Simulation summary

At the DD-RSH-CAM level, substitutional Y on the La site in rhombohedral AlLaO₃ (remark: this charge state isn't settled) shows a shortest Y–O bond length, q = +2 of 2.31 Å, an yttrium displacement from the lattice site in the +2 charge state of 0.33 Å, a shortest Y–O bond length, q = 0 of 2.37 Å and an yttrium displacement from the lattice site in the 0 charge state of 0.07 Å.